Calculated properties

With DFT (r2SCAN), we obtain for Na4U3NpN8 (sodium uranium neptunium nitride) in R-3m a convex hull distance ΔE_hull of 7 meV atom⁻¹.
With DFT (r2SCAN), we obtain for Pt2TiAl intermetallic in Pmmn an energy of the lowest plasmon mode of 13.29 eV and a spectral extent of optical hyperbolicity of 0.00 eV.